{"compound": "NaKSO4", "space_group": "P3m1, no. 156", "method": "r2SCAN", "elastic constant (C11) [GPa]": 68.6, "elastic constant (C12) [GPa]": 33.5, "elastic constant (C13) [GPa]": 21.9, "elastic constant (C33) [GPa]": 71.4, "elastic constant (C44) [GPa]": 23.1, "elastic constant (C14) [GPa]": -3.8}
{"compound": "TiFe2O5", "space_group": "Cmc21, no. 36", "method": "r2SCAN+U", "electrons per atom (filled shells, Fe 3d)": 5.6, "band centre from the valence band top (filled shells, Fe 3d) [eV]": -5.51, "electrons per atom (filled shells, Ti 3d)": 1.9, "band centre from the valence band top (filled shells, Ti 3d) [eV]": -3.51, "electrons per atom (filled shells, O 2p)": 5.1, "band centre from the valence band top (filled shells, O 2p) [eV]": -2.82}
{"compound": "IrCuBiO5", "space_group": "P-1, no. 2", "system": "iridium-193 Mössbauer spectra", "method": "r2SCAN", "mean isomer shift against Ir metal [mm/s]": -0.28}
{"compound": "CuBa2O3", "space_group": "Immm, no. 71", "method": "r2SCAN", "mean field temperature [K]": 423, "Curie Weiss temperature [K]": -301, "magnon bandwidth [meV]": 516, "fastest magnon speed [km/s]": 320}